Computed values

When NaIn2I3 [Immm] (-4.5% biaxial strain in the (010) plane) is calculated with hybrid DFT (HSE06), the calculated electronic band gap is 1.85 eV.